{"compound": "Ag2GeHgSe4", "space_group": "#121", "method": "r2SCAN+rVV10", "d_NN(Ge–Se) [angstrom]": 2.38, "d_NN(Ag–Se) [angstrom]": 2.61, "d_NN(Hg–Se) [angstrom]": 2.69}
{"compound": "NaCl-type barium sulfide", "system": "vacancy on the sulfur sublattice, growth conditions most conducive to defect formation", "method": "r2SCAN+rVV10 with HSE06 band edges", "remark": "further charges may be stable", "formation energy at the VBM for charge state +2 [eV]": -4.34, "formation energy at the VBM for charge state +1 [eV]": -2.61, "formation energy at the VBM for charge state 0 [eV]": 0.48}
{"compound": "SrMg2Sb2", "space_group": "P-3m1", "system": "Li on Mg's site", "method": "HSE06 hybrid DFT", "acceptor ionization energy (0/-) [eV]": 0.04, "E_CBM - E(0/-) [eV]": 1.47}
{"compound": "α-PbO2-type tin dioxide", "system": "lithium interstitial defect, growth conditions most conducive to defect formation", "method": "r2SCAN with HSE06 band edges", "formation energy at the VBM for charge state +1 [eV]": -2.83, "formation energy at the VBM for charge state 0 [eV]": 0.28}
{"compound": "BiCuO2", "space_group": "#11", "system": "fluorine substituting for oxygen, Wyckoff site 2e at 0.12, 0.25, 0.7, growth conditions giving the lowest defect formation energy", "method": "r2SCAN+rVV10 with HSE06 band edges", "formation energy at the VBM for charge state +1 [eV]": -0.23, "formation energy at the VBM for charge state -1 [eV]": 3.02}
{"compound": "AsLaOZn", "space_group": "#166", "system": "(10-11) facet, Zn-terminated, with As and O beneath", "method": "r2SCAN meta-GGA", "energy separation of unfilled surface states below the conduction-band bottom [eV]": 0.57, "direction-averaged surface stress (tensile positive) [N/m]": 0.3}
{"compound": "Ge2MgO5", "space_group": "#15", "system": "(110) facet, O-terminated, with MgGeO beneath, from the bulk band edges", "method": "HSE06 hybrid DFT", "electron affinity [eV]": 4.0}
{"compound": "wurtz-stannite Cu2MgS4Si", "method": "r2SCAN meta-GGA", "distance to the convex hull [meV per atom]": 2, "cohesive energy of the solid [eV per atom]": 4.09, "crystallographic density D_x [g/cm^3]": 3.43, "measured": "density 3.392 g/cm³ (orthorhombic, from X-ray cell)"}
{"compound": "YZr4O9", "space_group": "P1", "system": "(001) surface, ending in O over Zr and O", "method": "r2SCAN meta-GGA", "vacuum work function [eV]": 2.4}
{"compound": "CdCu2S2Se2Sn", "space_group": "#5", "system": "vacancy on the sulfur sublattice, growth conditions most conducive to defect formation", "method": "r2SCAN with HSE06 band edges", "remark": "further charges may be stable", "formation energy at the VBM for charge state 0 [eV]": 0.96}
{"compound": "Ca2BiVO6", "space_group": "Cmc21", "system": "Bi vacancy", "method": "r2SCAN with HSE06 band edges", "E(2+/+) - E_VBM [eV]": 0.39, "E_CBM - E(2+/+) [eV]": 3.82, "E(+/0) - E_VBM [eV]": 1.01, "donor ionization energy (+/0) [eV]": 3.20, "E(2-/3-) - E_VBM [eV]": 2.30, "E_CBM - E(2-/3-) [eV]": 1.90}
{"compound": "LiO5TeV", "space_group": "#19", "system": "tellurium on the vanadium site", "method": "r2SCAN with HSE06 band edges", "FWHM at 300 K of the luminescence from electron capture by a centre of charge 0 [eV]": 0.71}
{"compound": "Pd3Te2", "space_group": "#63", "system": "interchange of one Pd atom and one Te atom, charge: 0", "method": "r2SCAN meta-GGA", "energy required to interchange two atoms on nearby lattice sites [eV]": 2.34}
{"compound": "SrCu(OH)4·H2O", "space_group": "P2/c", "system": "(100) surface, ending in H over O and H, from the bulk band edges", "method": "r2SCAN meta-GGA", "electron affinity [eV]": 2.1}
{"compound": "Ti2.5V2.5Se4", "space_group": "#87", "system": "random substitutional alloy", "method": "r2SCAN meta-GGA", "heat of formation [eV per atom]": -1.0}
{"compound": "CsCuBr3", "space_group": "C2221", "system": "(001) surface, ending in Br over Cu, from the bulk band edges", "method": "HSE06 hybrid DFT", "electron affinity [eV]": 5.9}
{"compound": "AgFeO7V2", "space_group": "#2", "system": "(001) facet, O-terminated, with Ag beneath", "method": "r2SCAN+U", "γ_surf [J/m2]": 0.7}
{"compound": "TeSeO4", "space_group": "Cc", "system": "O and Se on each other's sites, charge: 0", "method": "r2SCAN meta-GGA", "remark": "ends as another defect, in which an exchanged atom lies far from the site that it was given", "energy required to interchange two atoms on nearby lattice sites [eV]": 3.69}
{"compound": "HfZrO4 (HZO)", "space_group": "#7", "system": "aluminum-vacancy pair (Al(Zr)–V(O)), ordered alloy phase", "method": "HSE06 hybrid DFT", "remark": "shallow levels aren't counted", "upper limit of the stable charge-state range [e]": 2, "lowest charge at which the defect is stable [e]": -3}
{"compound": "perovskite calcium stannate", "system": "(001) facet, terminated by 2 O, with O beneath, from the bulk band edges", "method": "r2SCAN meta-GGA", "electron affinity [eV]": 3.5}
{"compound": "Cu2HgSSe3Si", "space_group": "#8", "system": "vacancy on the sulfur sublattice", "method": "r2SCAN with HSE06 band edges", "E(2+/0) - E_VBM [eV]": 0.09, "E_CBM - E(2+/0) [eV]": 0.99}
{"compound": "GaAs (gallium arsenide)", "system": "arsenic-tin pair (As(Ga)–Sn(Ga))", "method": "HSE06 hybrid DFT", "net spin moment at charge +3 [μ_B]": 0, "net spin moment at charge +2 [μ_B]": 1, "net spin moment at charge +1 [μ_B]": 0, "net spin moment at charge 0 [μ_B]": 1}
{"compound": "NaMoSbO5", "space_group": "P21/c", "system": "(100) surface, ending in O over Na", "method": "r2SCAN meta-GGA", "γ_surf [J/m2]": 0.5}
{"compound": "La3Rh4Sn13", "space_group": "#223", "system": "(111) facet, terminated by 3 Sn, with 3 Sn beneath", "method": "r2SCAN meta-GGA", "vacuum work function [eV]": 4.1}